We ran r2SCAN+U on Ba₄FeIr₂O₁₀ (Cmc2₁, No. 36) and found that its N(EF) with SOC is 0.37 per eV per atom.
When TaCoB₃ (Cmcm, No. 63) is calculated with r²SCAN, the N(EF) with SOC is 0.24 per eV per atom and the cohesive energy with SOC is 6.69 eV/atom.
When Ti₄Co₇Sn₆ (R3̄m, No. 166) is calculated with r²SCAN, the N(EF) with SOC is 0.44 per eV per atom.
When Ni₃IrB₂ (C2/m, No. 12) is calculated with r²SCAN, the N(EF) with SOC is 0.41 per eV per atom and the cohesive energy with SOC is 5.62 eV/atom.